DFT results

1. Al₂InGaTeSeS₂ (space group Pm, No. 6): DFT (PBEsol) (remark: doubtful: the cell and its end members may not have kept one structure) energy of mixing from In3GaTeSeS2 and Al3GaTeSeS2 in the Pm structure 6.566 meV/atom